DFT results

With DFT-PBEsol, we obtain for a neutral B vacancy in CaRu2BGe2 (P4/mmm) (24-atom cell) a DOS within ~0.4 eV of EF of 0.354 states/eV per atom. Calculations on Ni3Ir2(10-11) surface (R-3m, rhombohedral) (6.8 Å film) with DFT (LDA) (remark: doubtful: it includes the strain energy of another functional's geometry) yield a surface energy σ of 3.38 J m⁻². With GW (G0W0 from r2SCAN), we obtain for a neutral Se interstitial in ZrSe2Br2 (C2/m) (30-atom cell) a calculated max. energy gap near EF of 2.035 eV and a calculated gap between the highest occupied and lowest unoccupied levels of 2.035 eV. Calculations on In substituting for Al in LuAlO3 (Imma) (1 in 8) with hybrid DFT (HSE06) (remark: doubtful: it includes the strain energy of another functional's geometry) yield a substitutional energy of 5.55 eV. Calculations on bismuth on the magnesium site (Bi_Mg) in SnIn2MgAs4 (I-42m, tetragonal) (1 in 5) with hybrid DFT (HSE06) yield a calculated max. energy gap near EF of 0.659 eV and a calculated gap between the highest occupied and lowest unoccupied levels of 0.000 eV. With rVV10, we obtain for Sn2PtSe6 (P-31m) a calculated max. energy gap near EF of 0.384 eV and a calculated gap between the highest occupied and lowest unoccupied levels of 0.384 eV. Calculations on bromine on the selenium site (Br_Se) (3-fold site) in Sb6Se4Te5 (C2/m, monoclinic) (1 in 12) with HSE06+D3(BJ) (remark: doubtful: it includes the strain energy of another functional's geometry) yield a substitutional energy of -0.23 eV. With PET-OMat-S (machine-learned potential), we obtain for the neutral nitrogen vacancy (V_N) in ordered Sc1.5Al1.5NO3 (C2/m, monoclinic) (28-atom cell, from the pure elements) a ΔEf of 4.05 eV. With DFT (r2SCAN), we obtain for a neutral gallium antisite on the magnesium site (Ga_Mg) (next to 8 Au) in GaAu6Mg5 (C2/m, monoclinic) (24-atom cell) (remark: doubtful) a DOS within ~0.4 eV of EF of 0.313 states/eV per atom. With MACE-MPA-0 (machine-learned potential), we obtain for Mg substituting for Sc (next to 6 Cl) in Sc7BCl12 (R-3) (1 in 14) a substitutional energy of 0.21 eV. Calculations on zinc on the gallium site (Zn_Ga) (next to 1 Fe and 10 Ga) in Ga12FeMn (Amm2, orthorhombic) (1 in 24) with DFT (LDA) (remark: doubtful: the cells may differ in a second way, such as a distortion that only some of them made, so their differences needn't come from the stated change) yield a DOS within ~0.4 eV of EF of 0.360 states/eV per atom. With DFT (r2SCAN), we obtain for carbon on the nitrogen site (C_N) (next to 1 Cr, 1 Ti and 4 W) in Cr2WTiN2 (P4mm, tetragonal) (1 in 8) a unit cell dimension a of 2.945 angstrom, a c-axis length of 7.223 angstrom, a ⟨dNN⟩ (dopant site, 6-fold coordination) of 2.080 angstrom and a relative change in volume per atom of 0.428 %. Calculations on Cu2AgAlNi12 (P-1, triclinic) with DFT-PBEsol (remark: doubtful: it relaxed to a cell whose proportions differ from the given one's by over 8%) yield an atomic volume of 11.0 Å³ per atom. With hybrid DFT (HSE06), we obtain for arsenic on the germanium site (As_Ge) (next to 4 Si) in Sn3Ge2Si7 (Cm, monoclinic) (1 in 6) a DOS within ~0.4 eV of EF of 0.167 states/eV per atom. With hybrid DFT (HSE06), we obtain for ZnHg2S3(010) surface (Cmc2_1, orthorhombic) (10.5 Å film) a calculated band gap of 1.79 eV. With optPBE-vdW, we obtain for Ga2Ti6As (P-62m, hexagonal) a DOS within ~0.4 eV of EF of 0.946 states/eV per atom. With hybrid DFT (HSE06), we obtain for Sc5CO5(100) surface (C2/m, monoclinic) (4.7 Å film) a calculated band gap of 0.00 eV. Calculations on Sn2Zn2Sr(100) surface (P2_1/m, monoclinic) (4.7 Å film) with HSEsol yield an electron work function of 3.85 eV. With mBEEF, we obtain for WNi3 (I4/mmm) (remark: doubtful: it includes the strain energy of another functional's geometry) an enthalpy of formation of -0.05 eV/atom. Calculations on a neutral platinum antisite on the nickel site (Pt_Ni) in NiPtZr2Ge4 (Pm, monoclinic) (32-atom cell) with DFT (r2SCAN) yield a DOS within ~0.4 eV of EF of 0.416 states/eV per atom. Calculations on Co3Zr2Hf (P-3m1, trigonal) with DFT (r2SCAN) (remark: doubtful) yield an enthalpy of formation of -0.37 eV/atom. Calculations on the (11-20) surface of LuAuSi (P-6m2) (8.5 Å film) with DFT (r2SCAN) yield a surface energy σ of 1.55 J m⁻². Calculations on the neutral gallium vacancy (V_Ga) (5-fold site) in Ga12FeY4 (Im-3m, cubic) (34-atom cell) with DFT-PBEsol (remark: doubtful) yield a total spin magnetic moment of the cell of 3.185 μ_B. With HISS, we obtain for the neutral zinc vacancy (V_Zn) (4-fold site) in AlZn3Pt4Sr2 (P-4m2, tetragonal) (40-atom cell) a DOS within ~0.4 eV of EF of 0.265 states/eV per atom.